| Crystal | System | Method | Breaking Al-H bond distance at the TS [Å] | Modulus of the imaginary harmonic frequency of the transition structure on a rigid slab [cm⁻¹] | net QTAIM charge on the adsorbate in the transition state [e] | ΔZPE‡ (forward) [eV] |
|---|---|---|---|---|---|---|
| reaction AlH3(N(CH3)3)* → AlH2(N(CH3)3)* + H* on Rh(111) precovered with 1.3 hfac per nm² | 1.57 nm² cell, hfac: hexafluoroacetylacetonate | rev-vdW-DF2 | 2.20 | 352 | 1.40 | -0.05 |